Q: What does DFT (r2SCAN) give for Rh2PdZn3 (#65)?
A: The imaginary part of the dielectric constant due to interband transitions at 0.5 eV is 37, the imaginary part of the dielectric constant due to interband transitions at 0.75 eV is 19, the imaginary part of the dielectric constant due to interband transitions at 1 eV is 17, the imaginary part of the dielectric constant due to interband transitions at 1.25 eV is 17, the imaginary part of the dielectric constant due to interband transitions at 1.5 eV is 17 and the imaginary part of the dielectric constant due to interband transitions at 2 eV is 17.

Q: What does DFT (r2SCAN) give for Ti2Rh5As (#55)?
A: The imaginary part of the dielectric constant due to interband transitions at 0.5 eV is 54, the imaginary part of the dielectric constant due to interband transitions at 0.75 eV is 47, the imaginary part of the dielectric constant due to interband transitions at 1 eV is 35, the imaginary part of the dielectric constant due to interband transitions at 1.25 eV is 31, the imaginary part of the dielectric constant due to interband transitions at 1.5 eV is 30 and the imaginary part of the dielectric constant due to interband transitions at 2 eV is 31.

Q: What does DFT (r2SCAN) give for Ni2PdTe2 (#15)?
A: The imaginary part of the dielectric constant due to interband transitions at 3 eV is 9.8 and the imaginary part of the dielectric constant due to interband transitions at 5 eV is 6.9.

Task: estimate the r²SCAN+rVV10 result for ordered Hg0.5Cd0.5Te0.5S0.5 (#160).
Answer: imaginary part of the dielectric constant due to interband transitions at 0.5 eV 2.2, imaginary part of the dielectric constant due to interband transitions at 0.75 eV 1.7, imaginary part of the dielectric constant due to interband transitions at 1 eV 1.7, imaginary part of the dielectric constant due to interband transitions at 1.25 eV 1.8, imaginary part of the dielectric constant due to interband transitions at 1.5 eV 1.8 and imaginary part of the dielectric constant due to interband transitions at 2 eV 3.1

Task: estimate the DFT (r2SCAN) result for Hf4Ti3Nb (#25).
Answer: imaginary part of the dielectric constant due to interband transitions at 3 eV 16 and imaginary part of the dielectric constant due to interband transitions at 5 eV 7.7

Q: What does DFT (r2SCAN) give for Ir4GaAl3 (P4/mmm)?
A: The imaginary part of the dielectric constant due to interband transitions at 0.5 eV is 19, the imaginary part of the dielectric constant due to interband transitions at 0.75 eV is 29, the imaginary part of the dielectric constant due to interband transitions at 1 eV is 28, the imaginary part of the dielectric constant due to interband transitions at 1.25 eV is 23, the imaginary part of the dielectric constant due to interband transitions at 1.5 eV is 20 and the imaginary part of the dielectric constant due to interband transitions at 2 eV is 15.

Task: estimate the DFT (r2SCAN) result for Pd2Pt8Al (Immm).
Answer: imaginary part of the dielectric constant due to interband transitions at 3 eV 12 and imaginary part of the dielectric constant due to interband transitions at 5 eV 4.7

Q: What does DFT (r2SCAN) give for YZrFe4Si4 (P4/mmm)?
A: The imaginary part of the dielectric constant due to interband transitions at 3 eV is 11 and the imaginary part of the dielectric constant due to interband transitions at 5 eV is 9.2.